wurtzite Al0.67Sc0.33N with Ga on 33.3% of the cation sites, stress-free, one quasi-random Sc16Al16Ga16N48 cell, single domain
functional: LDA
remark: not checked against measurements
elastic constant C11: 299 GPa
elastic constant C12: 153 GPa
elastic constant C13: 135 GPa
elastic constant C33: 214 GPa
elastic constant C44: 86 GPa

polar orthorhombic (Pca21) ZrO2 with Y on 12.5% of the cation sites and Ta on 12.5% of the cation sites, stress-free, one quasi-random Zr24Y4Ta4O64 cell, single domain, axis 1 the long one and 3 along the polarization as counted from fluorite
functional: r²SCAN
remark: not checked against measurements
elastic constant C11: 298 GPa
elastic constant C22: 367 GPa
elastic constant C33: 356 GPa
elastic constant C23: 117 GPa
elastic constant C13: 83 GPa
elastic constant C12: 113 GPa

polar orthorhombic (Pca21) ZrO2 with La on 6.25% of the cation sites and compensating vacancies on 1.56% of the O sites, (001) film, +1% biaxial strain, Zr30La2O63 SQS cell, single domain, axis 1 = long axis, axis 3 ∥ P (fluorite reference)
functional: LDA
remark: not checked against measurements
elastic constant C11: 331 GPa
elastic constant C22: 354 GPa
elastic constant C33: 336 GPa
elastic constant C23: 120 GPa
elastic constant C13: 110 GPa
elastic constant C12: 128 GPa

polar orthorhombic (Pca2_1) HfO2, Al on 6.25% of cation sites, Ce on 3.12% of cation sites, compensating O vacancies on 1.56% of O sites, at zero stress, single quasirandom Hf29Al2CeO63 supercell without domain walls, tensor axes: 1 long axis, 3 along P (P = 0 in fluorite)
functional: HSE06
remark: not checked against measurements
elastic constant C11: 326 GPa
elastic constant C22: 401 GPa
elastic constant C33: 392 GPa
elastic constant C23: 132 GPa
elastic constant C13: 97 GPa
elastic constant C12: 132 GPa

polar orthorhombic (Pca21) ZrO2 with Sr on 3.12% of the cation sites and compensating vacancies on 1.56% of the O sites, (001) film, -1% biaxial strain, Zr31SrO63 SQS cell, single domain, axis 1 = long axis, axis 3 ∥ P (fluorite reference)
functional: PBEsol
remark: not checked against measurements
elastic constant C11: 380 GPa
elastic constant C22: 355 GPa
elastic constant C33: 362 GPa
elastic constant C23: 127 GPa
elastic constant C13: 123 GPa
elastic constant C12: 162 GPa

wurtzite AlN co-doped with Ca (16.7% of cation sites) and Zr (16.7% of cation sites), (0001) film, -1% biaxial strain, one Al32Ca8Zr8N48 SQS, single-domain
functional: r2SCAN+rVV10
remark: not checked against measurements
elastic constant C11: 273 GPa
elastic constant C12: 136 GPa
elastic constant C13: 120 GPa
elastic constant C33: 239 GPa
elastic constant C44: 73 GPa

wurtzite Al0.75Sc0.25N doped with 8.33% B on the cation sites, zero pressure, one Al32Sc12B4N48 SQS, single-domain state
functional: LDA
remark: not checked against measurements
elastic constant C11: 297 GPa
elastic constant C12: 144 GPa
elastic constant C13: 126 GPa
elastic constant C33: 224 GPa
elastic constant C44: 98 GPa

wurtzite AlN with La on 16.7% of the cation sites, (0001) film at +1% biaxial strain, one quasi-random Al40La8N48 cell, single domain
functional: LDA
remark: not checked against measurements
elastic constant C11: 270 GPa
elastic constant C12: 125 GPa
elastic constant C13: 107 GPa
elastic constant C33: 283 GPa
elastic constant C44: 79 GPa